Simulation summary

According to PBEsol, harmonic, lithium cerium sulfide (LiCe4S5) (space group I4/m) (element: Li) (remark: relaxed again to a volume 9% smaller than its try's) has a lowest Γ-point optical phonon frequency (PBEsol, negative if imaginary) of 87 cm^-1, a PBEsol wavenumber of the highest mode at q = 0 with no LO-TO correction of 289 cm^-1, a min ωph(q) over cell-doubling q (PBEsol, < 0 if imaginary) of 49 cm^-1, a largest imaginary phonon frequency from PBEsol (shown as negative, 0 if none) of 0 cm^-1, a highest phonon frequency calculated with PBEsol of 291 cm^-1 and an average phonon frequency (PBEsol) of 185 cm^-1.
According to PBEsol, harmonic, calcium copper arsenide (Ca2Cu6As5) (space group I4/mmm) has a lowest Γ-point optical phonon frequency (PBEsol, negative if imaginary) of -49 cm^-1, a PBEsol wavenumber of the highest mode at q = 0 with no LO-TO correction of 221 cm^-1, a min ωph(q) over cell-doubling q (PBEsol, < 0 if imaginary) of -54 cm^-1, a largest imaginary phonon frequency from PBEsol (shown as negative, 0 if none) of -54 cm^-1 and a highest phonon frequency calculated with PBEsol of 233 cm^-1.
At the PBEsol, harmonic level, orthorhombic CaTiO3 shows a lowest Γ-point optical phonon frequency (PBEsol, negative if imaginary) of 31 cm^-1, a PBEsol wavenumber of the highest mode at q = 0 with no LO-TO correction of 798 cm^-1, a min ωph(q) over cell-doubling q (PBEsol, < 0 if imaginary) of 62 cm^-1, a largest imaginary phonon frequency from PBEsol (shown as negative, 0 if none) of 0 cm^-1, a highest phonon frequency calculated with PBEsol of 798 cm^-1 and an average phonon frequency (PBEsol) of 338 cm^-1.
According to PBEsol, harmonic, TiSn3O8 (space group Immm) (element: Ti) has a lowest Γ-point optical phonon frequency (PBEsol, negative if imaginary) of 97 cm^-1, a PBEsol wavenumber of the highest mode at q = 0 with no LO-TO correction of 744 cm^-1, a min ωph(q) over cell-doubling q (PBEsol, < 0 if imaginary) of 78 cm^-1, a largest imaginary phonon frequency from PBEsol (shown as negative, 0 if none) of 0 cm^-1, a highest phonon frequency calculated with PBEsol of 759 cm^-1 and an average phonon frequency (PBEsol) of 368 cm^-1.
According to PBEsol, harmonic, strontium bismuth vanadium oxide (Sr2BiVO6) (space group Cmc2_1) has a lowest Γ-point optical phonon frequency (PBEsol, negative if imaginary) of 65 cm^-1, a PBEsol wavenumber of the highest mode at q = 0 with no LO-TO correction of 835 cm^-1, a min ωph(q) over cell-doubling q (PBEsol, < 0 if imaginary) of 30 cm^-1, a largest imaginary phonon frequency from PBEsol (shown as negative, 0 if none) of 0 cm^-1, a highest phonon frequency calculated with PBEsol of 859 cm^-1 and an average phonon frequency (PBEsol) of 312 cm^-1.
At the PBEsol, harmonic level, intermetallic TaNi2 (space group I4/mmm) shows a lowest Γ-point optical phonon frequency (PBEsol, negative if imaginary) of 176 cm^-1, a PBEsol wavenumber of the highest mode at q = 0 with no LO-TO correction of 256 cm^-1, a min ωph(q) over cell-doubling q (PBEsol, < 0 if imaginary) of -16 cm^-1, a largest imaginary phonon frequency from PBEsol (shown as negative, 0 if none) of -16 cm^-1 and a highest phonon frequency calculated with PBEsol of 271 cm^-1.
At the PBEsol, harmonic level, Ba2SiTe4 (space group P2_1/m) shows a lowest Γ-point optical phonon frequency (PBEsol, negative if imaginary) of -10 cm^-1, a PBEsol wavenumber of the highest mode at q = 0 with no LO-TO correction of 356 cm^-1, a min ωph(q) over cell-doubling q (PBEsol, < 0 if imaginary) of 3 cm^-1, a largest imaginary phonon frequency from PBEsol (shown as negative, 0 if none) of -10 cm^-1 and a highest phonon frequency calculated with PBEsol of 367 cm^-1.